Fe3PtNi4 (space group I4/mmm), neutral Ni-on-Pt antisite, 32-atom cell
functional: GGA-PBEsol
DOS within ~0.4 eV of E_F: 0.850 states/eV per atom
spin polarization near the Fermi level: -55.44 %
total magnetization of the cell: 45.86 μ_B
highest spin moment of any atom: 2.831 μ_B

InGa4PSb4 (space group R3m), (11-20) surface, 6.4 Å film
functional: r2SCAN meta-GGA
ionization energy: 4.96 eV

monoclinic Pt4Au intermetallic (space group No. 12)
functional: GGA-PBEsol
DOS within ~0.4 eV of E_F: 1.249 states/eV per atom
modulus of rigidity (Hill average): 57.88 GPa
Hill-averaged Young's modulus: 161.7 GPa
VRH Poisson's ratio: 0.397
polycrystalline P-wave velocity: 4.004 km s⁻¹
S-wave velocity of the polycrystalline material: 1.657 km s⁻¹

orthorhombic Si2GeSn (space group No. 24)
functional: r2SCAN meta-GGA
computed widest gap in the density of states around E_F: 0.486 eV
computed energy gap between occupied and unoccupied states: 0.486 eV

orthorhombic B5N4As (space group No. 44), aluminum-on-boron substitution (next to 3 N), 1 in 25
functional: DFT-LDA
remark: doubtful: it includes the strain energy of another functional's geometry
ΔE_sub: 1.51 eV

ScAgAl (space group P-62c)
functional: GGA-PBEsol
DOS within ~0.4 eV of E_F: 0.503 states/eV per atom

tetragonal BaCaMg intermetallic (space group No. 107), copper-on-magnesium substitution, 1 in 9
functional: GGA-PBEsol
DOS within ~0.4 eV of E_F: 1.075 states/eV per atom

tetragonal Co3CuAl4 intermetallic (space group No. 123), (110) surface, 6.0 Å film
functional: BEEF-vdW
DOS within ~0.2 eV of E_F: 0.752 states/eV per atom

rhombohedral vanadium tungsten oxide (V6WO12) (space group No. 148)
functional: HSE06 hybrid DFT
remark: doubtful
computed E_g: 1.38 eV

monoclinic gallium aluminum phosphide (GaAlP2) (space group No. 11), (001) surface, 19.3 Å film
functional: GGA-PBEsol
surface energy per unit area: 0.49 J/m2

monoclinic titanium tungsten nickel silicide (TiWNi2Si2) (space group No. 11), copper-on-nickel substitution (site 2 of 2), 1 in 8
functional: r2SCAN meta-GGA
a: 6.100 Å
unit-cell edge length b: 3.618 Å
cell parameter along the c axis: 6.951 Å
average distance from the impurity site to the 4 nearest atoms: 2.322 Å
change in cell volume per atom: 0.520 %

monoclinic aluminum vanadium oxide (AlVO4) (space group No. 12), (001) surface, 12.1 Å film
functional: r2SCAN meta-GGA
ionization energy: 7.38 eV

tetragonal Zr2TaRh intermetallic (space group No. 123), (110) surface, 9.3 Å film
functional: vdW-DF3-opt2
work function φ: 4.18 eV

tetragonal CoPtCu intermetallic (space group No. 99), (110) surface, 5.7 Å film
functional: WC
work function φ: 5.11 eV

orthorhombic Ta5Nb7 intermetallic (space group No. 65), neutral missing tantalum atom (site 1 of 3), 24-atom cell
functional: GGA-PBEsol
DOS within ~0.4 eV of E_F: 1.313 states/eV per atom

tetragonal tantalum molybdenum carbide (Ta4MoC4) (space group No. 87), (100) surface, 3.5 Å film
functional: r2SCAN meta-GGA
surface energy per unit area: 2.95 J/m2

Pd2Au3CuSn6 (space group C2/m), (110) surface, 8.2 Å film
functional: r2SCAN meta-GGA
DOS within ~0.2 eV of E_F: 0.465 states/eV per atom

rhombohedral Mg2Pd3Sn2 intermetallic (space group No. 160), cadmium-on-palladium substitution (site 2 of 3), 1 in 12
functional: r2SCAN meta-GGA
DOS within ~0.4 eV of E_F: 0.362 states/eV per atom

monoclinic Zn2SeTe (space group No. 8), sulfur-on-tellurium substitution (site 2 of 3), 1 in 9
functional: PET-OMAD-S (machine-learned potential)
ΔE_sub: -0.66 eV

monoclinic vanadium tin tantalum selenide (VSn2TaSe8) (space group No. 10), bismuth-on-selenium substitution (next to 1 Sn and 2 Ta), 1 in 16
functional: r2SCAN+D3(BJ)-ATM
remark: doubtful: it includes the strain energy of another functional's geometry
ΔE_sub: 1.03 eV

monoclinic francium gallium sulfide (FrGaS2) (space group No. 15), (001) surface, 5.4 Å film
functional: HSE06 hybrid DFT
CBM depth below vacuum: 1.77 eV

rhombohedral rubidium lithium yttrium chloride (RbLi2YCl6) (space group No. 148), neutral yttrium interstitial, 40-atom cell, from the pure elements
functional: GGA-PBEsol
formation energy E_f: 2.22 eV

orthorhombic tantalum tungsten selenide (TaWSe4) (space group No. 51), 2D slab, 1 layer
functional: HSE06 hybrid DFT
DOS within ~0.2 eV of E_F: 0.350 states/eV per atom

hexagonal Laves phase LuRe2(10-10), 4.6 Å film
functional: HSEsol
computed E_g: 0.00 eV